DFT results

CaMgAgGa in F-43m, (110) surface, 7.3 Å film by HSE06 hybrid DFT → workfunction 3.53 eV